Calculated properties

At the DFT-LDA level, Ni2ZrAs2 [P-3m1, No. 164] shows a cell volume per atom of 15.4 Å³ per atom.